First-principles data

Task: estimate the scalar-relativistic PBE0 result for an isolated neutral S–In atom pair (lowest-energy electronic solution found, vs. two non-interacting atoms) (remark: not checked against measurements).
Answer: interaction energy (1.3 Å apart) 32.59 eV, interaction energy (1.4 Å apart) 20.58 eV, interaction energy (1.5 Å apart) 12.26 eV, interaction energy (1.6 Å apart) 6.525 eV, interaction energy (1.8 Å apart) 0.098 eV and interaction energy (2 Å apart) -2.477 eV